Simulation summary

| compound | space group | theory | result |
|---|---|---|---|
| rhombohedral I3Sc | #148 | HSE | theoretical band gap 2.97 eV |
| tetragonal Hg2InLi2 | #127 | r2SCAN, for the best-conducting or the mean polarisation | lowest plasmon excitation energy (polarization-averaged or polarized along the best-conducting direction) 10.01 eV |
| tetragonal CoNbO4 | #109 | r2SCAN+U | ΔHf -2.18 eV/atom |
| monoclinic Br2NbS2 | #12 | r2SCAN+D4 | density 4.25 g/cc; energy relative to competing phases -47 meV atom⁻¹ |
| rhombohedral In4MgP4Sr | #166 | GGA-PBE | density 4.58 g/cc; energy relative to competing phases 57 meV atom⁻¹; cohesive energy of the solid 3.07 eV/atom; electronic density of states at the Fermi level N(EF) 0.05 per eV per atom |
| hexagonal LiMg2N | #194 | GGA-PBE | volume per atom 16.1 Å^3/atom |
| trigonal Br6LiMgY | #149 | r2SCAN+rVV10 | density 3.93 g/cc; energy relative to competing phases 0 meV atom⁻¹; cohesive energy of the solid 3.76 eV/atom |
| orthorhombic CaGaLi | #62 | r²SCAN | net magnetic moment μ 0.00 μB/atom |